Simulation summary

Calculations on In₄Ag₅ (001) in P-1 (8.8 Å thick) with r²SCAN yield a calculated electronic band gap of 0.00 eV.